Calculated properties

## non-crystalline HfO₂ with 6.7 surface OH groups per square nanometer, reaction O-H* + InMe3 → O-InMe2* + CH4 (InMe3 = trimethylindium) at a full inhibitor layer of butanethiol (bound by BuSH + OH* → C4H9S* + H2O; 3.3 per nm²), supercell area 1.19 nm², p_gas = 10 Pa
transition-state theory on rev-vdW-DF2//r2SCAN+rVV10 results
remark: not checked against measurements; one patch of a glass that a learned potential made; with estimated vibrations
kB T² d ln k/dT for the reaction from the adsorbed state at 250 °C: 0.63 eV
log10 of the first-order rate constant for reaction of the adsorbed species, in s⁻¹, at 250 °C: 7.1
log10 of the reverse rate constant in s⁻¹ at 250 °C: -6.0
Arrhenius activation energy for product desorption into the gas phase at 250 °C: 0.03 eV
250 °C desorption rate constant of the gaseous product, as log10(k/s⁻¹): 12.6
decadic logarithm of the reaction probability per incident molecule at 250 °C: -4.6

## non-crystalline SiO₂ with 4.1 surface OH groups per square nanometer, reaction [C7H5O2]* + Ru(tmm)(CO)3 → [C7H5O2]Ru(tmm)(CO)2* + CO (Ru(tmm)(CO)3 = tricarbonyl(trimethylenemethane)ruthenium) at a full inhibitor layer of benzoic acid (bound by PhCOOH + OH* → C7H5O2* + H2O; 3.4 per nm²), less one molecule per cell,, 1.45 nm² supercell
optB88-vdW//r2SCAN+rVV10 results
remark: not checked against measurements; an unconfirmed saddle; one patch of a glass that a learned potential made; the slab has a lower form
TS energy relative to separated reactants: 0.64 eV
Ea from the adsorbed state: 1.72 eV

## TiN (100), bare, bis(acetylacetonato)dioxomolybdenum adsorbed on a full inhibitor layer of aniline (bound by aniline → C6H6N* + ½ H2; 4.5 per nm²), supercell area 1.78 nm², p_gas = 10 Pa
transition-state theory on rev-vdW-DF2//r2SCAN+rVV10 results
remark: not checked against measurements; its electronic state is in doubt; with estimated vibrations
log10 of the equilibrium fractional coverage of the molecular (non-dissociated) precursor state at 250 °C, ignoring its reactions: -9.9

## clean tungsten (110) surface, reaction Hf(MeCp)2Me(OMe) → Hf(MeCp)2(OMe)* + Me* (Hf(MeCp)2Me(OMe) = methoxo(methyl)bis(methylcyclopentadienyl)hafnium) at a full inhibitor layer of aniline (bound by aniline → C6H6N* + ½ H2; 2.7 per nm²), less one molecule per cell,, 1.48 nm² supercell
optB88-vdW//r2SCAN+rVV10 results
remark: not checked against measurements; a product has no bond to the surface, and might desorb
reaction energy from the separated reactants to the adsorbed products: -0.70 eV